Simulation summary

## tetragonal Ag1 Cd2 Ga1 S4 (I-42m, tetragonal)
r2SCAN meta-GGA results
highest phonon frequency ω_max: 362 cm^-1
highest longitudinal-optic mode frequency at the Brillouin zone centre: 362 cm^-1
phonon band centre: 183 cm^-1
Debye temperature Θ_D based on the mean phonon frequency ⟨ω⟩: 352 K
largest phonon DOS gap: 40 cm^-1
zero-point energy: 34.1 meV/atom